Computed values

- Ti₃NbMo₂Ga₅Ge₇ in C2, monoclinic: OFR2 ΔH_f -0.3 eV/atom
- BaAc2O4 in R-3m: r²SCAN+rVV10 ΔH_f -3.4 eV/atom
- SrBeF₄ in Cmcm, orthorhombic: r²SCAN ΔH_f -3.9 eV/atom
- Pt2ZnGa in I4/mmm: r²SCAN ΔH_f -0.6 eV/atom
- BiAsO₄ in C2/c, monoclinic: r²SCAN ΔH_f -1.3 eV/atom; vs measured: BiAsO4 (phase not stated): formation enthalpy = -795.21 kJ/mol (298.15 K)
- Gd2Mn2O7 in Ima2: r²SCAN ΔH_f -2.8 eV/atom
- BaMg15Zn16Te32 in F222: HSEsol ΔH_f -0.8 eV/atom
- Zn₅InTe₆ in R3m, rhombohedral: r²SCAN ΔH_f -0.5 eV/atom